Calculated properties

[DFT (PBE)] brookite (TiO2), -2% [001] uniaxial strain: electron effective mass m* = 1.73 m0 [lab value: unstrained TiO2 (anatase, I41/amd): electron mass 1 m_e (single crystal)]
[DFT (PBEsol)] β-AlCuO2, (010) in-plane biaxial strain of +2%: a-axis length = 5.314 angstrom, lattice constant b = 6.196 angstrom, c-axis lattice parameter = 5.402 angstrom, calculated density = 4.576 g/cc, average nearest-neighbor distance = 1.827 angstrom, shortest Al–neighbor distance in the first coordination shell = 1.777 angstrom [lab value: unstrained AlCuO2 (delafossite, R-3m): density 5.06 g/cm³]
[AM05] Pt3CoTiSi10 in R3m: calculated E_gap = 0.00 eV
[DFT (PBE)] VTiO4 in I-4m2, initial structure: F222: D(E) averaged from about 0.2 eV below to about 0.2 eV above E_F = 0.549 states/eV per atom, spin polarization around the Fermi energy = 95.46 %, largest on-site spin moment = 0.977 μ_B, relative energy vs. the I-4m2 polymorph = 0.00 meV per atom
[DFT (r2SCAN)] Al3Ga2InAs6 in Pm: calculated E_gap = 1.36 eV
[AM05] Ga3AlSbAs3 in Cm: electron effective mass m* = 0.04 m0
[DFT (r2SCAN)] VNa3Ge2O7 in P63/mmc: calculated band gap on the k-point mesh, which may exceed the true gap (0 if below 0.1 eV) = 0.00 eV
[LDA (VWN)] GeBiSb3S7 in P3m1: electron effective mass m* = 0.22 m0